DFT results

Ag₂Al₂S₃Te (C2)
functional: r2SCAN
remark: doubtful
hole mass (harmonic mean over directions): 1.369 m_e

rock-salt CaSe (Fm-3m)
functional: PET-OMAD-S (machine-learned potential)
shear modulus (Hill average): 32.33 GPa
Young's modulus (Hill average): 79.14 GPa
elastic constant C11: 111.3 GPa
elastic constant C12: 16.00 GPa
elastic constant C44: 24.83 GPa
highest zone-centre vibration of the computed cell: 191.8 cm⁻¹

CaLaPTe (R3m)
functional: PBEsol
elastic constant C13: 37.59 GPa
elastic constant C33: 83.08 GPa
elastic constant C44: 40.14 GPa
Poisson's ratio (Hill average): 0.251
longitudinal speed of sound in a polycrystal: 4.506 km/s
transverse speed of sound in a polycrystal: 2.600 km/s

InCoCu2Sn8 (I4/mmm)
functional: HSE12s
calculated band gap: 0.0 eV